Simulation summary

PET-OMat-S (machine-learned potential) run on GaLi2PTe in P4/mmm, #123 finished: lowest optical phonon at the zone centre (negative if imaginary) = 58.60 cm⁻¹
r2SCAN meta-GGA run on TiHfCN in P4/mmm finished: lowest optical phonon at the zone centre (negative if imaginary) = 219.2 cm⁻¹
PET-OMat-S (machine-learned potential) run on ordered Hg0.5Zn0.5Te in R3m, #160 finished: lowest optical phonon at the zone centre (negative if imaginary) = 27.48 cm⁻¹
GGA-PBE run on Bi2SeTe2, free-standing 2D crystal finished: lowest optical phonon at the zone centre (negative if imaginary) = 36.44 cm⁻¹